Calculations on a film with its surfaces parallel to the (001) planes of TiCoGa2 (slab thickness of about 9 Å, indexed in the ordered cell, Ga atoms nearest the surface replaced with Al) with rMS-RPBEl yield an average DOS within approximately ±0.2 eV of the Fermi level of 0.406 states/eV per atom. With OFR2, we obtain for the (110) surface of TiVWMn in F-43m (10.6 Å film) an average DOS within approximately ±0.2 eV of the Fermi level of 1.222 states/eV per atom. Calculations on monoclinic Sc4FeBi(001) in C2/c (5.2 Å thick) with GGA-PBEsol yield an average DOS within approximately ±0.2 eV of the Fermi level of 0.782 states/eV per atom. Calculations on the (0001) surface of AuAl in P63/mcm (4.8 Å film) with HSEsol (remark: doubtful) yield an average DOS within approximately ±0.2 eV of the Fermi level of 0.287 states/eV per atom. Calculations on orthorhombic copper germanium selenide(010) (5.8 Å thick) with GGA-PBEsol yield an average DOS within approximately ±0.2 eV of the Fermi level of 0.255 states/eV per atom. With r²SCAN, we obtain for the (110) surface of Ti2Co in I4/mmm (10.4 Å film) an average DOS within approximately ±0.2 eV of the Fermi level of 0.790 states/eV per atom, a spin polarisation in the vicinity of the Fermi level of 13.65 % and a maximum site-projected spin moment of 1.162 μ_B. With GGA-PBEsol, we obtain for tetragonal V5MoMn4(101) in P4/mmm (11.3 Å thick) an average DOS within approximately ±0.2 eV of the Fermi level of 0.822 states/eV per atom. Calculations on hexagonal ZrCrAlC(11-20) in P-6m2 (7.7 Å thick) with GGA-PBEsol yield an average DOS within approximately ±0.2 eV of the Fermi level of 0.679 states/eV per atom, a spin polarisation in the vicinity of the Fermi level of 9.40 % and a maximum site-projected spin moment of 1.488 μ_B. Calculations on tetragonal SrLa2Ag in P4mm with HSE yield an average DOS within approximately ±0.2 eV of the Fermi level of 1.109 states/eV per atom. With r²SCAN, we obtain for trigonal CoPtNi2Si5(11-20) in P3m1 (3.7 Å thick) an average DOS within approximately ±0.2 eV of the Fermi level of 0.313 states/eV per atom, a spin polarisation in the vicinity of the Fermi level of -4.35 % and a maximum site-projected spin moment of 1.589 μ_B. With optB88-vdW, we obtain for hexagonal BaPdP(11-20) in P-6m2 (6.2 Å thick) an average DOS within approximately ±0.2 eV of the Fermi level of 0.964 states/eV per atom. With r²SCAN, we obtain for the (100) surface of LaBi2Sb2 in Cmcm (4.5 Å film) an average DOS within approximately ±0.2 eV of the Fermi level of 0.291 states/eV per atom. Calculations on CrB-type YGe in Cmcm with optB88-vdW yield an average DOS within approximately ±0.2 eV of the Fermi level of 0.507 states/eV per atom and a Fermi-surface average of vF of 4.633 10⁵ m/s. Calculations on orthorhombic Mg5Sn2(110) in Ibam (13.1 Å thick) with GGA-PBEsol yield an average DOS within approximately ±0.2 eV of the Fermi level of 0.359 states/eV per atom. With GGA-PBEsol, we obtain for the (100) surface of Mg5In2Ga in I4/mmm (6.7 Å film) (remark: doubtful) an average DOS within approximately ±0.2 eV of the Fermi level of 0.516 states/eV per atom. Calculations on trigonal Ag5Al(11-20) in P-3m1 (8.7 Å thick) with r²SCAN (remark: doubtful) yield an average DOS within approximately ±0.2 eV of the Fermi level of 0.362 states/eV per atom. With mBEEF, we obtain for tetragonal ordered Hf0.5Ti0.5TaGe(100) in I4mm (3.8 Å thick) an average DOS within approximately ±0.2 eV of the Fermi level of 1.257 states/eV per atom. Calculations on a 2D slab of orthorhombic ordered LaSe0.5S0.5Te2 in Amm2 (1-layer slab) with optB88-vdW yield an average DOS within approximately ±0.2 eV of the Fermi level of 0.177 states/eV per atom. With r²SCAN, we obtain for tetragonal Ti5In4 in I4/mmm an average DOS within approximately ±0.2 eV of the Fermi level of 0.634 states/eV per atom. With HSE, we obtain for monoclinic TiAgIn(100) in C2/m (14.3 Å thick) an average DOS within approximately ±0.2 eV of the Fermi level of 0.367 states/eV per atom, a spin polarisation in the vicinity of the Fermi level of 2.01 % and a maximum site-projected spin moment of 1.477 μ_B. Calculations on trigonal Nb3W2Mo4(10-10) in P-3m1 (3.9 Å thick) with HSE (remark: doubtful) yield an average DOS within approximately ±0.2 eV of the Fermi level of 0.610 states/eV per atom. With HSE, we obtain for orthorhombic SrBiAs(001) in Cmcm (4.3 Å thick) (remark: doubtful) an average DOS within approximately ±0.2 eV of the Fermi level of 0.751 states/eV per atom. Calculations on Pd5BiSe2 in I4/mmm with HSE06+D3(BJ) yield an average DOS within approximately ±0.2 eV of the Fermi level of 0.355 states/eV per atom. With rev-vdW-DF2, we obtain for the (010) surface of Ti2WCu4Al in P21/m (8.3 Å film) an average DOS within approximately ±0.2 eV of the Fermi level of 0.704 states/eV per atom.